| formula | symmetry | theory | volume [Å³ per atom] |
|---|---|---|---|
| FeRuP2 | Imm2 | PBEsol | 12.4 |